Simulation summary

RPBE on r2SCAN geometries run on Ru2Al3 [I4/mmm], V migration by the vacancy mechanism, on Al's site, paired with a vacancy of Al (remark: not checked against measurements) finished: solute–vacancy binding energy (positive = attractive) = 0.25 eV
r2SCAN run on TiRu [Pm-3m], Y diffusion by exchange with a vacancy, Y substituting for Ru together with an Ru vacancy as the initial state, whose lowest-energy solute-vacancy complex places Y on an Ti site (remark: not checked against measurements; a structure wasn't relaxed in its final electronic state; may not be converged with the cell's size; the host rearranges differently round the pair and the lone vacancy) finished: solute–vacancy binding energy (positive = attractive) = 1.36 eV